First-principles data

P-4m2 InGaAs2(100) [zincblende (110)] on I-42d ZnSnP2(110); HSE (remark: not checked against measurements); valence offset (film less substrate) 0.45 eV; conduction offset (film less substrate) -0.69 eV
Fddd RuGa2(111) on P63/m Si3N4(10-10); r2SCAN+rVV10 with HSE06 band edges; valence offset (film less substrate) 2.43 eV; conduction offset (film less substrate) -2.77 eV
SiO₂(001) [P4₁2₁2]/t-HfO₂(001) stack; r2SCAN+rVV10 with HSE06 band edges; valence offset (film less substrate) -0.65 eV; conduction offset (film less substrate) 0.60 eV
tetragonal AgAlSe₂(110)/tetragonal CdGeAs₂(110) stack, coincidence cell 3; r2SCAN+rVV10 with dielectric-dependent hybrid r2SCAN band edges (remark: this method missed its lab check); valence offset (film less substrate) -1.28 eV; conduction offset (film less substrate) 1.05 eV
tetragonal CdZnTe₂(100) [zincblende (110)]/tetragonal MgF₂(110) stack; r2SCAN+rVV10 with HSE06 band edges; valence offset (film less substrate) 5.62 eV; conduction offset (film less substrate) -2.48 eV
cubic ZnTe(110)/tetragonal CdZnTe₂(100) [zincblende (110)] stack, coincidence cell 2; r2SCAN+rVV10 with HSE06 band edges (remark: not checked against measurements); valence offset (film less substrate) -0.03 eV; conduction offset (film less substrate) 0.48 eV
rhombohedral KPrO₂(0001)/wurtz-stannite Cu₂MgSiSe₄(110) stack; r2SCAN+rVV10 with HSE06 band edges (remark: 4f levels left out); valence offset (film less substrate) 1.51 eV; conduction offset (film less substrate) 4.42 eV
orthorhombic GeS(001)/rhombohedral SrZrN₂(101̄4) stack; r2SCAN+rVV10 with HSE06 band edges; valence offset (film less substrate) 0.21 eV; conduction offset (film less substrate) 0.75 eV
tetragonal InGaP₂(001) [zincblende (100)]/chalcopyrite MgGeP₂(001) stack; r2SCAN+rVV10 with dielectric-dependent hybrid r2SCAN band edges (remark: not checked against measurements); valence offset (film less substrate) 0.33 eV; conduction offset (film less substrate) -0.04 eV
zircon GdVO₄(110)/tetragonal MgSiAs₂(100) stack; r2SCAN+rVV10 with HSE06 band edges (remark: 4f levels left out); valence offset (film less substrate) -3.86 eV; conduction offset (film less substrate) -1.16 eV
hexagonal GaN(0001)A/rhombohedral YOF(0001) stack; r2SCAN+rVV10 with HSE06 band edges; valence offset (film less substrate) 0.41 eV; conduction offset (film less substrate) -3.05 eV
tetragonal AgInSe₂(101)/tetragonal AgInS₂(101) stack; r2SCAN+rVV10 with dielectric-dependent hybrid r2SCAN band edges (remark: not checked against measurements); valence offset (film less substrate) 0.42 eV; conduction offset (film less substrate) -0.30 eV
trigonal Pr₂O₂S(0001)/rhombohedral RbLuO₂(0001) stack; r2SCAN+rVV10 with HSE06 band edges (remark: 4f levels left out); valence offset (film less substrate) -2.90 eV; conduction offset (film less substrate) -4.20 eV
cubic CaF₂(110)/tetragonal InGaP₂(112) [zincblende (110)] stack; r2SCAN+rVV10 with HSE06 band edges; valence offset (film less substrate) -5.34 eV; conduction offset (film less substrate) 2.37 eV
tetragonal AgIn₅Se₈(001)/rhombohedral KErS₂(101̄4) stack; r2SCAN+rVV10 with HSE06 band edges (remark: 4f levels left out); valence offset (film less substrate) -0.15 eV; conduction offset (film less substrate) -2.16 eV
cubic PbTiO₃(100)/cubic LiBr(100) stack; r2SCAN+rVV10 with HSE06 band edges; valence offset (film less substrate) -0.70 eV; conduction offset (film less substrate) -4.12 eV